{"formula": "NpGaGe", "sg": "Cc, #9", "xc": "DFT (r2SCAN)", "theoretical density [g/cm^3]": 9.72, "cohesion energy [eV per atom]": 4.28, "DOS at the Fermi level [per eV per atom]": 0.116}
{"formula": "ScTi3S6", "sg": "C2/m", "xc": "DFT (r2SCAN)", "theoretical density [g/cm^3]": 3.36, "formation energy with respect to competing phases [meV per atom]": 12, "cohesion energy [eV per atom]": 5.35, "DOS at the Fermi level [per eV per atom]": 0.23}
{"formula": "Ba2Fe6O11", "sg": "R3, #146", "xc": "PBE+U", "theoretical density [g/cm^3]": 4.68}
{"formula": "LiSr2AlSi2", "sg": "P-4m2, #115", "xc": "DFT (PBE)", "theoretical density [g/cm^3]": 3.10, "formation energy with respect to competing phases [meV per atom]": -17, "cohesion energy [eV per atom]": 3.31, "DOS at the Fermi level [per eV per atom]": 0.17}
{"formula": "NaCo2O4", "sg": "Pmma", "xc": "r²SCAN+U", "theoretical density [g/cm^3]": 4.54, "formation energy with respect to competing phases [meV per atom]": 20}
{"formula": "LaYCrN4", "sg": "P2_1, #4", "xc": "r²SCAN+rVV10", "theoretical density [g/cm^3]": 5.57, "cohesion energy [eV per atom]": 5.88}
{"formula": "zinc bromide", "sg": "R-3m, #166", "xc": "r²SCAN+rVV10", "theoretical density [g/cm^3]": 4.99, "formation energy with respect to competing phases [meV per atom]": 41, "cohesion energy [eV per atom]": 2.52, "experimental value": "cohesive energy = 162.6 kcal/mol (CdCl2 type); ZnBr2 (rhombic): density = 4.219 g/cm³ (277 K)"}
{"formula": "Tm2PdGe3", "sg": "P6/mmm, #191", "xc": "DFT (r2SCAN)", "theoretical density [g/cm^3]": 9.23, "formation energy with respect to competing phases [meV per atom]": 28, "DOS at the Fermi level [per eV per atom]": 0.35}
{"formula": "SrCuO2", "sg": "Cmcm", "xc": "DFT (r2SCAN)", "theoretical density [g/cm^3]": 5.34, "formation energy with respect to competing phases [meV per atom]": -10, "cohesion energy [eV per atom]": 4.78, "experimental value": "density = 5.32 g/cm³ (single crystal, X-ray density)"}
{"formula": "LuBiSe3", "sg": "Cmc2_1, #36", "xc": "vdW-DF3-opt2", "theoretical density [g/cm^3]": 7.47, "formation energy with respect to competing phases [meV per atom]": 57}
{"formula": "LiSrVO4", "sg": "P21", "xc": "r²SCAN+rVV10", "theoretical density [g/cm^3]": 3.73, "formation energy with respect to competing phases [meV per atom]": 67, "cohesion energy [eV per atom]": 5.72}
{"formula": "Hf5Zr4C", "sg": "P63/mmc", "case": "no spin", "xc": "DFT (r2SCAN)", "theoretical density [g/cm^3]": 10.01, "cohesion energy [eV per atom]": 6.38, "DOS at the Fermi level [per eV per atom]": 1.16}